Compound & System & Functional & Remark & Result \\
\hline
hydroxylated wurtzite ZnO(10$\bar{1}$0) with 3.0 on-top OH, 3.0 μ-OH and 3.0 H$_{2}$O per square nanometre & Ta atom (in C8H24N4Ta; bonded to 4 N, and to O of the surface) of the adsorbed product of the step O-H* + Ta(NMe2)5 → O-Ta(NMe2)4* + HNMe2, adsorbate coverage of 0.75 per nm² & HSE06 ΔSCF on r2SCAN+rVV10 geometries & not checked against measurements; the product may have lower forms; less sure for a transition metal in a compound & Ta 4f7/2 XPS shift relative to Ta bonded to 5 N in pentakis(dimethylamido)tantalum vapor -0.30 eV \\
bare Ge(100), with buckled dimers (p(2×2)) & Ta atom (bonded to 5 Cl, and to Ge of the surface) of intact adsorbed TaCl5, coverage 0.78 per nm² & PBEsol ΔSCF on r2SCAN+rVV10 geometries & not checked against measurements; less sure, as electrons probably drifted into a level that the hole pulls down; less sure for a transition metal in a compound & Ta 4f7/2 chemical shift referenced to the tantalum atom bonded to 5 Cl in the free TaCl$_{5}$ molecule -3.14 eV \\
distorted form of the adsorbate-free c-TaN(100) surface & surface Ta atom (bonded to 5 N, and to C of the adsorbate; 0.5 Å below the adsorbate-free surface's top heavy atom; one of 2 alike) beside intact adsorbed Ru(EtCp)2, adsorbate coverage of 0.65 per nm² & PBEsol ΔSCF on r2SCAN+rVV10 geometries & its lab check passed, but had no case like this; the thin slab distorts; the surface is metastable, as it has a lower form; a lower magnetic state wasn't used; partly dissociated, with a bond stretched by over 18%; the slab is probably too thin, so it may be 0.4 eV off; a bond of the surface opens & Ta 4f7/2 core-level shift with respect to the substrate line -0.18 eV \\
hydroxylated hexagonal La$_{2}$O$_{3}$(0001) with a surface OH concentration of 10.0 × 10¹⁴ cm⁻² & Ta atom (in C12H29N3Ta; bonded to 3 N, and to 2 O of the surface) of the adsorbed product of the step O-H* + Ta(NtBu)(NEt2)3 → O-Ta(NtBu)(NEt2)2* + HNEt2, adsorbate coverage of 0.83 per nm² & r2SCAN ΔSCF on r2SCAN+rVV10 geometries & not checked against measurements; one of several forms of this termination; the surface is metastable, as it has a lower form; the product may have lower forms; a little less sure, as it converged slowly; less sure for a transition metal in a compound & core-level Ta 4f7/2 binding-energy shift (relative to Ta bonded to 4 N in gaseous Ta(NtBu)(NEt2)3) -1.07 eV; final-state (screening) part of the Ta 4f7/2 shift (relative to Ta bonded to 4 N in gaseous Ta(NtBu)(NEt2)3) -0.77 eV \\
adsorbate-free W (110) facet & Ta atom (bonded to 5 N, and to 3 W of the surface) of intact adsorbed Ta(NMe2)5, adsorbate coverage of 0.88 per nm² & PBEsol ΔSCF on r2SCAN+rVV10 geometries & not checked against measurements; partly dissociated, with a bond stretched by over 18%; at best metastable, as a reacted form is lower; less sure for a transition metal in a compound & core-level Ta 4f7/2 binding-energy shift (relative to Ta bonded to 5 N in gaseous Ta(NMe2)5, after adding the adsorbate-free surface's work function) -0.37 eV \\